First-principles data

- Be3I2Te2 (space group P-4m2, no. 115): r²SCAN+rVV10 net spin moment 0.00 μB/atom
- B2Rh3Sc (space group P6/mmm, no. 191): r²SCAN net spin moment 0.00 μB/atom
- full-Heusler GaRu2Ta: r²SCAN net spin moment 0.00 μB/atom
- Co2KP2 (space group I4/mmm, no. 139): r²SCAN net spin moment 0.00 μB/atom
- tetragonal GeO2: r²SCAN+rVV10 net spin moment 0.00 μB/atom
- PbFCl-type BaFI: rev-vdW-DF2 net spin moment 0.00 μB/atom
- BiO5PPb (space group C2/m, no. 12): r²SCAN net spin moment 0.00 μB/atom
- Al4Y (space group Cmmm, no. 65): r²SCAN net spin moment 0.00 μB/atom
- Ca2H4Pd (space group I4/mmm, no. 139): r²SCAN+rVV10 net spin moment 0.00 μB/atom
- Ga11Re10Si9 (space group P1, no. 1): r²SCAN net spin moment 0.00 μB/atom
- K2HfI6 (space group P-3): rev-vdW-DF2 net spin moment 0.00 μB/atom
- BNi3 (space group Pnma, no. 62): r²SCAN net spin moment 0.00 μB/atom
- Al2Mo3O12 (space group R-3, no. 148): r²SCAN net spin moment 0.00 μB/atom
- hexagonal Eu2O3: r²SCAN net spin moment 2.40 μB/atom
- CeCo2GeSi (space group I4mm, no. 107): r²SCAN net spin moment 0.14 μB/atom
- LuRbSe2 (space group R-3m, no. 166): r²SCAN+rVV10 net spin moment 0.00 μB/atom
- AcBeGe (space group P-6m2, no. 187): r²SCAN net spin moment 0.26 μB/atom
- As2Ni3Se2 (space group P-3m1, no. 164): r²SCAN net spin moment 0.00 μB/atom
- CuSe3TlZr (space group Cmcm, no. 63): r²SCAN net spin moment 0.00 μB/atom
- Al2Si2U (space group P-3m1, no. 164): r²SCAN net spin moment 0.58 μB/atom
- Ge2IrLa2 (space group Cmcm, no. 63): r²SCAN+rVV10 net spin moment 0.00 μB/atom
- AuBa2Pd (space group Pmmn, no. 59): r²SCAN net spin moment 0.00 μB/atom
- Tb2TiN2S2 (space group Cmce): r²SCAN (remark: 4f moments left out) net spin moment 0.00 μB/atom
- AcGeNi (space group P4/nmm, no. 129): r²SCAN net spin moment 0.00 μB/atom
- melilite-type O7Pb2Si2Zn: vdW-DF3-opt2 net spin moment 0.00 μB/atom
- β-Sn5Ti6: LDA net spin moment 0.00 μB/atom
- Ca3N8Ta2Zr2 (space group C2, no. 5): r²SCAN net spin moment 0.00 μB/atom
- CuO8Ta3 (space group C2/c, no. 15): r²SCAN net spin moment 0.00 μB/atom
- Al4As3S2Tl (space group P-4m2, no. 115): r²SCAN+rVV10 net spin moment 0.00 μB/atom
- AlCl6LiRb2 (space group Fm-3m, no. 225): r²SCAN+rVV10 net spin moment 0.00 μB/atom
- IrSi2 (space group Cmce, no. 64): r²SCAN net spin moment 0.00 μB/atom
- AsB (space group R3m, no. 160): r²SCAN net spin moment 0.00 μB/atom